First-principles data

[ωB97M-V//ωB97X-D3(BJ)] gas-phase dissociation ZrF4(py)⁻ → ZrF4⁻ + pyridine, py: pyridine (remark: not checked against measurements): dissociation energy at 0 K = 1.50 eV
[ωB97M-V//ωB97X-D3(BJ)] the gas-phase dissociation Hnacnac⁺ → CH3NC(CH3)CHCCH3 + NHMe⁺ (rearranged), parent molecule: N,N'-dimethyl-2,4-pentanediimine (enamine) (remark: not checked against measurements): dissociation energy at 0 K = 3.53 eV
[ωB97M-V//ωB97X-D3(BJ)] the gas-phase dissociation ReO2(OH)⁻ → ReO(OH)⁻ + O (remark: not checked against measurements): dissociation energy at 0 K = 6.94 eV
[ωB97M-V//ωB97X-D3(BJ)] gas-phase O-loss channel [SO2H2]⁺ → [S(O)H2]⁺ + O (remark: not checked against measurements; the ion is at best metastable): dissociation energy at 0 K = 2.59 eV
[ωB97M-V//ωB97X-D3(BJ)] gas-phase dissociation SnMe(OH)⁻ → SnMe⁻ + OH (remark: not checked against measurements): dissociation energy at 0 K = 3.68 eV
[ωB97M-V//ωB97X-D3(BJ)] the gas-phase dissociation AsH(NMe2)⁻ → As(NMe2)⁻ + H (remark: not checked against measurements): dissociation energy at 0 K = 3.00 eV
[ωB97M-V//ωB97X-D3(BJ)] reaction ZnFBr⁺(g) → ZnBr(g) + F⁺(g) (remark: not checked against measurements): dissociation energy at 0 K = 11.46 eV
[ωB97M-V//ωB97X-D3(BJ)] gas-phase reaction ZnH(CF3)⁻ → Zn(CF3) + H⁻ (remark: not checked against measurements): dissociation energy at 0 K = 2.91 eV
[ωB97M-V//ωB97X-D3(BJ)] the gas-phase dissociation MgH(OiPr)⁻ → Mg(OiPr)⁻ + H (remark: not checked against measurements): dissociation energy at 0 K = 1.89 eV
[ωB97M-V//ωB97X-D3(BJ)] gas-phase reaction H2NO⁻ → NH2 + O⁻ (remark: not checked against measurements): dissociation energy at 0 K = 2.53 eV
[ωB97M-V//ωB97X-D3(BJ)] reaction AlH(NCO)⁺(g) → Al(NCO)(g) + H⁺(g) (remark: not checked against measurements): dissociation energy at 0 K = 7.72 eV
[ωB97M-V//ωB97X-D3(BJ)] gas-phase dissociation Ga(CH2tBu)Cl2⁻ → GaCl2 + CH2tBu⁻ (remark: not checked against measurements): dissociation energy at 0 K = 4.19 eV
[ωB97M-V//ωB97X-D3(BJ)] the gas-phase dissociation MnBr(CO)⁻ → Mn(CO) + Br⁻ (remark: not checked against measurements; spin-contaminated; the ion may have a lower form; a ligand is only loosely held, with no true bond): dissociation energy at 0 K = 1.19 eV
[ωB97M-V//ωB97X-D3(BJ)] gas-phase dissociation V(OMe)3⁺ → V(OMe)2⁺ + OCH3 (remark: not checked against measurements): dissociation energy at 0 K = 3.67 eV
[ωB97M-V//ωB97X-D3(BJ)] gas-phase dissociation c-C4H6F2⁺ → C4H6F (SMILES F[C]1CCC1) + F⁺, parent molecule: 1,1-difluorocyclobutane (remark: not checked against measurements): dissociation energy at 0 K = 12.59 eV
[ωB97M-V//ωB97X-D3(BJ)] gas-phase dissociation AlMe2(NH3)⁻ → AlMe(NH3) + CH3⁻ (remark: not checked against measurements): dissociation energy at 0 K = 2.45 eV
[ωB97M-V//ωB97X-D3(BJ)] gas-phase dissociation NbF5(C2H4)⁺ (in loosely held pieces) → NbF4(C2H4)⁺ + F (remark: not checked against measurements; DFT may falsely share the charge between the ion's pieces): dissociation energy at 0 K = 2.76 eV
[ωB97M-V//ωB97X-D3(BJ)] the gas-phase dissociation Mg(NEtMe)(OH)⁺ → Mg(NEtMe) + OH⁺ (remark: not checked against measurements): dissociation energy at 0 K = 10.51 eV
[ωB97M-V//ωB97X-D3(BJ)] gas-phase dissociation Pt(acac)2⁻ → Pt(acac) + acac⁻, acac: acetylacetonato (remark: not checked against measurements): dissociation energy at 0 K = 2.05 eV
[ωB97M-V//ωB97X-D3(BJ)] the gas-phase dissociation TiF(NH3)⁺ → Ti(NH3) + F⁺ (remark: not checked against measurements): dissociation energy at 0 K = 17.81 eV
[ωB97M-V//ωB97X-D3(BJ)] gas-phase dissociation In(OiPr)⁻ → In + OiPr⁻ (remark: not checked against measurements): dissociation energy at 0 K = 1.89 eV
[ωB97M-V//ωB97X-D3(BJ)] gas-phase dissociation BMe2(OH)⁺ → BMe2 + OH⁺ (remark: not checked against measurements): dissociation energy at 0 K = 9.51 eV
[ωB97M-V//ωB97X-D3(BJ)] gas-phase reaction CoH2⁻ → CoH⁻ + H (remark: not checked against measurements; a ground state's spin is unsure): dissociation energy at 0 K = 3.31 eV
[ωB97M-V//ωB97X-D3(BJ)] loss of CO from gas-phase Mo(CO)2(NO)⁺ to form Mo(CO)(NO)⁺ (remark: not checked against measurements; unsure, as CCSD(T) disagrees; spin-contaminated): dissociation energy at 0 K = 1.83 eV
[ωB97M-V//ωB97X-D3(BJ)] the gas-phase dissociation GeCl2(NH3)⁻ (in loosely held pieces) → GeCl(NH3) + Cl⁻ (remark: not checked against measurements): dissociation energy at 0 K = 1.44 eV
[ωB97M-V//ωB97X-D3(BJ)] CuCl(OH2)⁻(g, loosely bound complex) → CuCl⁻(g) + H2O(g) (remark: not checked against measurements): dissociation energy at 0 K = 0.42 eV
[ωB97M-V//ωB97X-D3(BJ)] dissociation of Sn(CF3)⁺ into Sn⁺ and CF3 in the gas phase (remark: not checked against measurements): dissociation energy at 0 K = 1.71 eV
[ωB97M-V//ωB97X-D3(BJ)] gas-phase F-loss channel [SbF2]⁺ → [SbF]⁺ + F (remark: not checked against measurements): dissociation energy at 0 K = 4.42 eV
[ωB97M-V//ωB97X-D3(BJ)] gas-phase dissociation Ga(MeCp)Me2⁺ → Ga(MeCp)Me + CH3⁺ (remark: not checked against measurements): dissociation energy at 0 K = 5.46 eV
[ωB97M-V//ωB97X-D3(BJ)] gas-phase dissociation BCl3(SMe2)⁺ (in loosely held pieces) → BCl2(SMe2) + Cl⁺ (remark: not checked against measurements): dissociation energy at 0 K = 8.91 eV
[ωB97M-V//ωB97X-D3(BJ)] gas-phase dissociation AlMe(iPr)⁻ → Al(iPr) + CH3⁻ (remark: not checked against measurements): dissociation energy at 0 K = 2.77 eV
[ωB97M-V//ωB97X-D3(BJ)] gas-phase Cl-loss channel [BCl2I]⁺ → [BClI]⁺ + Cl (remark: not checked against measurements): dissociation energy at 0 K = 2.34 eV